DFT results

Q: What does DFT (r2SCAN) give for a dilute Ir solute in C40 tantalum disilicide in P6₂22, #180 (remark: it replaces Ta; with a chemical potential of -1.38 eV for the replaced atom)?
A: The enthalpy of solution from the pure element is -0.02 eV.

Q: What does DFT (r2SCAN) give for Hf and Ti on each other's sites in ordered Hf₀.₅Ti₁.₅P in I4mm, #107 (charge: 0)?
A: The energy required to interchange two atoms on nearby lattice sites is 0.02 eV.

Task: estimate the hybrid DFT (HSE06) result for the Zn–F complex (Zn_In–Fᵢ) in bixbyite indium oxide in Ia-3, #206 (remark: Zn_In–F_i can rearrange into a lower defect; shallow levels aren't counted).
Answer: lowest stable charge state -2 e

Q: What does r²SCAN with HSE06 band edges give for Li on the Sr site (Li_Sr) in Sr₃GeO₅ in P4/ncc, #130 (8f position, fractional coordinates 0.06, 0.94, 0.25, synthesis conditions most favouring the defect) (remark: further charges may be stable)?
A: The defect formation energy of the 0 charge state for EF at the valence band edge is 1.39 eV and the defect formation energy of the -1 charge state for EF at the valence band edge is 2.71 eV.

Task: estimate the hybrid DFT (HSE06) result for a random alloy of Zn₀.₅Cd₀.₅GeP₂ in I-42d, #122.
Answer: calculated E_gap 1.9 eV

Task: estimate the hybrid DFT (HSE06) result for the Ca(H₂SO₄)₂(HSO₄)₂ (011) surface in P-1, #2 (terminated by O (out of SO₃), with H, SO₂ (out of SO₃) and O beneath, from the bulk band edges).
Answer: VBM depth below vacuum 10.1 eV

Q: What does DFT (r2SCAN) give for the (110) surface of Sr2MgRhO6 in I4/m (ending in Sr2O2 over O and, on the other side, ending in O over MgRhO2)?
A: The mean surface energy γ is 1.22 J m-2, the position of filled surface states above the valence band edge is 0.30 eV and the average isotropic surface stress (positive = tensile) is 1.6 N/m.

Task: estimate the hybrid DFT (HSE06) result for Li on Al's site next to Mg on Al's site in wurtzite AlN in P63mc.
Answer: (-2/-3) CTL above the VBM 2.71 eV and (-2/-3) CTL below the CBM 2.89 eV

Q: What does r²SCAN+rVV10 give for the Sn₄Se₃S₂ (20-1) surface in C2/m, #12 (terminated by a half layer of Sn, with Se beneath)?
A: The vacuum work function is 5.0 eV.

Task: estimate the DFT (r2SCAN) result for the gamma-magnesium orthosilicate (110) surface (terminated by a half layer of MgO₂, with MgSiO₂ beneath).
Answer: specific surface energy 2.0 J m-2

Q: What does hybrid DFT (HSE06) give for the ordered Cd₀.₈Zn₀.₂O (11-20) surface in R3m, #160 (Cd₄ZnO₅-terminated, with Cd₄ZnO₅ beneath, from the bulk band edges)?
A: The electron affinity (EA) is 5.3 eV.

Q: What does hybrid DFT (HSE06) give for C on the Zn site (C_Zn) in ZnO (zinc oxide) (remark: further charges may be stable)?
A: The (+2/+1) CTL above the VBM is 2.40 eV, the (+2/+1) CTL below the CBM is 0.13 eV and the (+1/0) CTL below the CBM is 0.03 eV.

Task: estimate the DFT (r2SCAN) result for the (10-10) surface of Zr10Si7 in P-31m (ending in 2 Si over 2 Zr).
Answer: Δz of surface Si (positive away from the slab center) -0.06 Å

Task: estimate the hybrid DFT (HSE06) result for the S–S complex (S_P–S_P) in GaP (gallium phosphide) (remark: the host may rearrange around S_P–S_P(0)).
Answer: (+2/0) CTL above the VBM 1.64 eV and (+2/0) CTL below the CBM 0.60 eV

Q: What does r²SCAN with HSE06 band edges give for Fe on Ag's site in K2Ag4S3 in C2/m (site 4i at 0.49 0 0.62) (remark: further charges may be stable)?
A: The (+2/+1) CTL above the VBM is 0.44 eV and the (+2/+1) CTL below the CBM is 0.43 eV.

Q: What does DFT (r2SCAN) give for the InNb₃O₉ (001) surface in P2₁, #4 (terminated by 2 O, with In, O and O beneath, from the bulk band edges)?
A: The electron affinity (EA) is 4.4 eV.

Task: estimate the DFT (r2SCAN) result for the Sc₆Sn₂C (111) surface in Fm-3m, #225 (Sc₃Sn-terminated, with C beneath).
Answer: Δz of surface Sc (positive away from the slab center) -0.01 Å and Δz of surface Sn (positive away from the slab center) 0.04 Å

Q: What does hybrid DFT (HSE06) give for PtTeBr₂ in P-1, #2?
A: The calculated Eg (monolayer) is 1.74 eV.

Q: What does DD-RSH-CAM give for Nb on the Zr site (Nb_Zr) in ordered Hf₀.₂₅Zr₀.₇₅O₂ in I-42m, #121 (4d site at (0, 0.5, 0.25))?
A: The (+1/0) CTL above the VBM is 4.36 eV, the (+1/0) CTL below the CBM is 2.46 eV, the (0/-1) CTL above the VBM is 4.89 eV and the (0/-1) CTL below the CBM is 1.93 eV.

Task: estimate the r²SCAN+rVV10 with HSE06 band edges result for a vacant Tb site (Va_Tb) in KTbS₂ in R-3m, #166 (remark: further charges may be stable).
Answer: E_ZPL (electron capture, initial charge -2) 1.58 eV, relaxation energy for electron capture in charge state -2 0.59 eV, mean phonon energy of the q → q − 1 electron-capture transition with q = -2 23 meV, lower bound on the Huang–Rhys factor S for electron capture in charge state -2 25.5, classical barrier for nonradiative electron capture in the -2 charge state 0.42 eV and luminescence band maximum for radiative capture of an electron by the defect with charge -2 0.99 eV

Q: What does DFT (r2SCAN) give for the GdAuSn (0001) surface in P6₃mc, #186 (terminated by a half layer of Gd, with Au beneath and, on the other side, terminated by a half layer of Gd, with Sn beneath)?
A: The mean surface energy γ is 1.23 J m-2 and the average isotropic surface stress (positive = tensile) is -0.1 N/m.

Q: What does PBE0 give for the Mg–N complex (Mg_Zr–N_O) in monoclinic zirconia?
A: The binding energy Eb (Mg_Zr⁻² + N_O⁺⁴ ⇌ (Mg_Zr–N_O)⁺², positive means attraction) is 3.08 eV, the binding energy Eb (Mg_Zr⁻² + N_O⁺² ⇌ (Mg_Zr–N_O)⁰, positive means attraction) is 1.53 eV and the binding energy Eb (Mg_Zr⁻² + N_O⁻¹ ⇌ (Mg_Zr–N_O)⁻³, positive means attraction) is -0.61 eV.

Task: estimate the r²SCAN+rVV10 result for the GeSb₄S₇ (001) surface in P2₁/m, #11 (S-terminated, with Sb beneath, from the bulk band edges).
Answer: VBM depth below vacuum 5.6 eV

Task: estimate the hybrid DFT (HSE06) result for Mg on the Y site (Mg_Y) in γ-yttrium disilicate in P2₁/c, #14 (remark: further charges may be stable).
Answer: (0/-1) CTL above the VBM 0.83 eV and (0/-1) CTL below the CBM 5.89 eV